First-principles data

r2SCAN ΔSCF on r2SCAN+rVV10 geometries predicts that a surface Mg atom (bonded to 5 O, and to W of the adsorbate; level with the adsorbate-free surface's top heavy atom) beside intact adsorbed W(CO)6 on bare MgO(100) (coverage 0.71 per nm²) (remark: its lab check passed, but had no case like this; its calibration, in a metal, may not carry over) has a Mg 2p3/2 binding energy (referenced to the vacuum level of the adsorbate-free surface, calibrated to one measured line) of 53.77 eV.
LAK with a full core hole on r2SCAN geometries predicts that an O atom (of a hydroxyl; neighbours Ga at 1.88 Å (which has 4 O), Zn at 1.97 Å (4 O), Zn at 2.39 Å (5 O); H at 0.981 Å; 0.98 Å from the defect) at interstitial H (charge +1; as a hydroxyl; nearest metals Ga at 2.3 Å, Zn at 2.4 Å, Zn at 2.7 Å, Zn at 2.7 Å and Ga at 3.2 Å) in amorphous In-Ga-Zn oxide (In:Ga:Zn = 1:3:2) (remark: such values missed their lab check; a learned potential made the glass) has a chemical shift of the O K absorption edge onset vs. the same atom with the defect absent of 2.28 eV and an O K-edge XAS spectral centroid relative to that of the same atom in the absence of the defect of 0.82 eV.
HISS gives V_O near the a-Al2O3/β-Ga2O3(-201) interface (6.0 Å into the β-Ga2O3 from interface 1, total charge 0, reaction: the O vacancy + H2 → 2 H on its cations) (remark: one path at one site in one model; the H2 is bound to the site; not checked against measurements) an E_TS relative to neutral site + H2(g) of 2.78 eV and a ΔE_FS vs. neutral site + H2(g) of 0.65 eV.
PBEsol on HSE06 geometries predicts that a complex of a B-for-Ga substitution and a Ga-site vacancy (B_Ga–V_Ga) in wurtzite gallium nitride (charge -1, spin 1, about C1 symmetry, nucleus: Ga with 4 N at 1.93 to 1.99 Å, 1.99 Å from the atom with the most spin) (remark: the isotropic part lacks core polarization) has an A_iso(⁶⁹Ga) of -41.3 MHz and an anisotropic part (A∥ − a_iso)/2 of the ⁶⁹Ga hyperfine interaction of -0.58 MHz.
B2GP-PLYP-D3(BJ)//ωB97X-D3(BJ) predicts that the gas-phase dissociative ionization e⁻ + GeMe3(OMe) → GeMe2(OMe)⁺ + CH3 + 2 e⁻ (remark: not checked against measurements) has a thermochemical threshold at 0 K of 9.63 eV.
PBEsol gives a supported Cu4 cluster on SiO2(101) in the α-cristobalite phase, terminated with 4.9 Si-H groups/nm² (lowest form found, unreacted with the surface) (remark: the same calculation in r2SCAN+rVV10 missed its lab check; rests on an intact structure that is metastable against reacting with the surface) an energy per atom to break the cluster up completely into isolated adatoms on the surface of 1.98 eV, an E_(N−1) + E_1 − E_N (adsorbed clusters and isolated adatom) of 3.18 eV, an energy per atom above the bulk-metal reference of 1.88 eV, a binding energy per atom relative to free atoms (positive = bound) of 2.19 eV and a splitting energy into 2-atom + 2-atom adsorbed clusters of 1.68 eV.
HSE06+rVV10 on r2SCAN+rVV10 geometries predicts that one Rh atom on free-standing monolayer 1T-TiS2 with one S vacancy in the upper face (remark: the same calculation in r2SCAN+rVV10 missed its lab check) has an adsorption energy at the most stable site, relative to the isolated atom (positive = bound) of 4.20 eV, an energy at the top of the pass-through barrier, relative to the atom far from the sheet of -2.97 eV, an energy relative to an adatom on the pristine sheet at its deepest site of -0.17 eV and a transition-state energy for passing through the sheet, relative to an adatom on the pristine sheet of 1.06 eV.
LAK on r2SCAN geometries predicts that an O atom (bonded to 1 In and 3 Zn; 2.78 Å from the defect) at interstitial H (charge -1; as a hydroxyl; nearest metals In at 2.6 Å, In at 2.6 Å, Zn at 2.7 Å, Zn at 2.8 Å and Zn at 3.0 Å) in a-In–Ga–Zn–O with cation ratio In:Ga:Zn = 2:1:2 (remark: such values missed their lab check; a learned potential made the glass; it may ionize in a larger cell; metals trap two of the electrons, and in HSE06 such forms are almost never as stable as charge +1; includes a lasting rearrangement of the glass) has a ¹⁷O quadrupolar coupling constant C_Q of 1.56 MHz.